Within r2SCAN+rVV10, the reaction AsH2C(CH3)3(g) + CH3* → AsHC(CH3)3* + CH4(g) (exchange with a surface group; the molecule's H atom bonds to the surface group's C atom, and the rest of the molecule stays on the surface) at a surface Ga atom on otherwise clean GaAs(111)A 2×2 surface (H bonded to a neighbouring As, A = 1.66 nm² per cell) is found to have a Bader charge of the reacting C atom at the transition state of -0.42 e, a Bader charge of the reacting As atom at the transition state of 0.29 e and a Bader charge of the reacting H atom at the transition state of 0.17 e. Within r2SCAN+rVV10, the etch step CH3F(g) → CH3 (on 3 Nb) + F (on 3 Nb) (CH3F breaking its C-F bond) on bare Nb(110) surface (1.23 nm² surface cell) is found to have a Bader charge of the reacting C atom at the transition state of 0.16 e and a Bader charge of the reacting F atom at the transition state of -0.73 e. The reaction Et* + H* → C2H6 (ligand's removal by adsorbed hydrogen; following C2H6 → Et* + H*) on bare Cu(111) surface (0.88 nm² surface cell) was studied in r2SCAN+rVV10, where its Bader charge of the reacting C atom at the transition state equals -0.16 e and its Bader charge of the reacting H atom at the transition state equals -0.14 e. The reaction PH2* → PH* + H* (decomposition of an adsorbed fragment; the group's H moves to a surface C atom that is two bonds from its site) at two neighbouring top atoms (C-PH2 and bare C) on diamond(111) that is otherwise H-covered (0.88 nm² supercell) was studied in r2SCAN+rVV10 (remark: charges from the smooth valence density), where its Bader charge on the reacting C atom in the transition state equals -0.09 e, its Bader charge on the reacting P atom in the transition state equals 0.82 e and its Bader charge on the reacting H atom in the transition state equals -0.06 e.